We ran PBEsol on HSE06 geometries on the Ti_{Al}–Ge_{Al} complex in wurtzite aluminum nitride in #186 (charge -1, spin 1/2, about Cs symmetry, nucleus: Al with 4 N at 1.88 to 1.90 Å, 3.05 Å from the atom with the most spin, mean of 2 alike) and found that its ²⁷Al CQ is 2.26 MHz and its net unpaired spin inside the atomic Voronoi polyhedron is 0.012 electrons.